Simulation summary

r2SCAN+U gives Ca2 Nb1 O6 V1 (space group P21/c, #14) an E(VB) − E(VB−1) in the spin channel of the valence-band maximum of 0.01 eV.
DFT-r2SCAN gives Cu2MgV2O8 (space group P21/c) a stiffness matrix element C46 of 1.3 GPa.